[r2SCAN meta-GGA] a-InGaZnO4 (low density, 4.75 g/cc), Ga atom (neighbours O at 1.78, 1.84, 1.86 and 1.97 Å; nearest metal Ga at 2.94 Å; 3.69 Å from the defect) at an O vacancy with one H 3.6 Å away (charge 0; as H on metal; the missing O was bonded to 1 In, 2 Ga and 1 Zn; the metals nearest to the vacant site are Ga at 1.8 Å, Zn at 2.7 Å, Ga at 3.0 Å, Ga at 3.4 Å and Ga at 3.7 Å) (remark: not checked against measurements; a learned potential made the glass; this method's Ga and In couplings were 30 to 70% too small in two measured radicals; the isotropic part lacks core polarization; this form is never the stable one in HSE06): ⁶⁹Ga isotropic hyperfine coupling constant = 50.4 MHz, smallest-magnitude principal component of the ⁶⁹Ga HFC tensor = 47.0 MHz, gallium-69 principal hyperfine parameter A of intermediate magnitude = 47.1 MHz, largest-magnitude principal value of the ⁶⁹Ga hyperfine tensor = 56.9 MHz